Calculated properties

Compound & System & Functional & Remark & Result \\
\hline
amorphous phase of In-Ga-Zn-O with 10:1:1 cation stoichiometry & O atom (bonded to 3 In and 1 Zn; 2.82 Å from the defect) at an O vacancy (charge 0; the missing O was bonded to 2 In and 1 Zn; nearest metals In at 1.7 Å, In at 1.9 Å, Zn at 2.1 Å, In at 3.4 Å and In at 3.5 Å) & HSE06 on r2SCAN geometries & such values missed their lab check; a learned potential made the glass; it may ionize in a larger cell & NQCC C_Q for ¹⁷O 1.88 MHz \\
Mo(110) (clean surface) & MoOCl4 adsorbed on a full inhibitor layer of butylphosphonic acid (bound by BuPO3H2 → PC4H10O3* + ½ H2; 5.9 per nm²), 1.54 nm² cell & r2SCAN+rVV10 & not checked against measurements; the adsorbed precursor is ionized, so this holds only at about one per cell & adsorption energy of the intact molecule, negative when bound -1.95 eV \\
surface reaction BH$_2$N(C(CH$_3$)(NCH$_3$))(CH$_3$)(ads) → Me-amd(ads) + BH$_2$(ads) on Cu(111) & Me-amd: N,N'-dimethylacetamidinate & optB88-vdW//rev-vdW-DF2 & not checked against measurements & ΔE$_r$ (each adsorbed species calculated separately) 1.08 eV \\
reaction Hdmpd* → dmpd* + H* on Ru(10-11) & Hdmpd: 2,4-dimethyl-1,3-pentadiene, dmpd: 2,4-dimethylpentadienyl & optB88-vdW//rev-vdW-DF2 & the same calculation in rev-vdW-DF2 missed its lab check & activation energy (E$_a$) relative to the adsorbed reactant state 0.46 eV; apparent activation energy relative to the gas-phase reactant -2.20 eV \\